DFT results

freestanding Hf$_{0.5}$Zr$_{0.5}$O$_{2}$ membrane with (100) faces and 8 cation layers, derived from the tetragonal P42/nmc polymorph, 1 HCl adsorbed on each side of the slab per 37 Å² cell, Hf and Zr on alternating planes, indexed to a 3.6 × 3.6 × 5.2 Å bulk cell
functional: one-shot HSE06 on r2SCAN+rVV10 orbitals and geometries
remark: not checked against measurements; the bare film is only metastable
energy change from the bare film (per HCl taken up, negative if favorable): -2.580 eV